## PdPt2Se6 [P-31m, #162]
DFT (PBEsol) results
remark: doubtful: it includes the strain energy of another functional's geometry
heat of formation: -0.4 eV atom⁻¹

## InPt8 [I4/mmm, #139]
LAK results
remark: doubtful: it includes the strain energy of another functional's geometry
heat of formation: -0.2 eV atom⁻¹

## Ag2AuPt [Pmm2, #25]
HSE06 hybrid DFT results
remark: doubtful: it includes the strain energy of another functional's geometry
heat of formation: 0.0 eV atom⁻¹

## Cd3S2O [Cc, #9]
MACE-MPA-0 (machine-learned potential) results
heat of formation: -0.8 eV atom⁻¹

## Al4OsNiB4 [P4/m, #83]
vdW-DF-cx results
remark: doubtful: it includes the strain energy of another functional's geometry
heat of formation: -0.2 eV atom⁻¹

## Ti4WNbSi2C8 [Pm, #6]
DFT (PBEsol) results
heat of formation: 0.0 eV atom⁻¹

## Zr3InC [C2/m]
SG4 results
remark: doubtful: it includes the strain energy of another functional's geometry
heat of formation: -0.6 eV atom⁻¹

## MgSr5Ba3 [Imm2, #44]
r2SCAN meta-GGA results
heat of formation: 0.0 eV atom⁻¹

## Mg2TeCl2 [R-3m, #166]
r2SCAN+D3(BJ) results
heat of formation: -1.6 eV atom⁻¹

## Mg3BePo4 [P-43m]
r2SCAN meta-GGA results
heat of formation: -0.6 eV atom⁻¹

## SnPt2STe2Se3 [Cm]
r2SCAN+D3(BJ) results
heat of formation: -0.4 eV atom⁻¹

## GaCuZr [F-43m, #216]
HSE06 hybrid DFT results
remark: doubtful: it includes the strain energy of another functional's geometry
heat of formation: -0.4 eV atom⁻¹

## Sc3PdGaSn [I4/mmm]
WC results
remark: doubtful: it includes the strain energy of another functional's geometry
heat of formation: -0.7 eV atom⁻¹

## ordered Zn0.25Cd0.75Se2 [R-3, #148]
DFT (PBEsol) results
heat of formation: -0.3 eV atom⁻¹

## Ag6Zn5Li3 [Amm2, #38]
vdW-DF3-opt1 results
remark: doubtful: it includes the strain energy of another functional's geometry
heat of formation: -0.1 eV atom⁻¹

## Mg8PdAu2 [Immm]
DFT-LDA results
remark: doubtful: it includes the strain energy of another functional's geometry
heat of formation: -0.4 eV atom⁻¹

## CuPdCa3 [P2_1/m, #11]
HSE06 hybrid DFT results
remark: doubtful: it includes the strain energy of another functional's geometry
heat of formation: -0.4 eV atom⁻¹

## BiAu2Y2 [P4/mbm, #127]
optB88-vdW results
remark: doubtful: it includes the strain energy of another functional's geometry
heat of formation: -0.9 eV atom⁻¹

## IrRuLa4 [Cmmm, #65]
DFT (PBEsol) results
heat of formation: -0.3 eV atom⁻¹

## orthorhombic copper germanium selenide
DFT (PBEsol) results
heat of formation: -0.2 eV atom⁻¹
measured: formation enthalpy = -173.9 kJ/mol (298 K, EMF)

## Al4Ga8AsPSb10 [Cm, #8]
r2SCAN meta-GGA results
heat of formation: -0.3 eV atom⁻¹

## UOS (uranium oxysulfide) [P4/nmm, #129]
r2SCAN meta-GGA results
heat of formation: -2.8 eV atom⁻¹

## PdZr2Si2 [Immm, #71]
HSE06 hybrid DFT results
remark: doubtful: it includes the strain energy of another functional's geometry
heat of formation: -1.1 eV atom⁻¹

## Al4Ru7CoTa4 [P-43m, #215]
HSE06 hybrid DFT results
remark: doubtful: it includes the strain energy of another functional's geometry
heat of formation: -0.9 eV atom⁻¹